First-principles data

Formula  Functional  Remark  Result
a-Hf₀.₇Ca₀.₃O₁.₇/gallium nitride insulator-semiconductor interface  dielectric-dependent PBE0  a learned potential made the glass  calculated Eg of the dielectric 6.32 eV
film of Cmcm titanium disilicide (010) on R-3m Ge₄As₂Te₇(0001), coincidence cell 2  r2SCAN+rVV10  this method failed a lab check: work of separation  work per unit area to separate the interface into two free surfaces 1.27 J m-2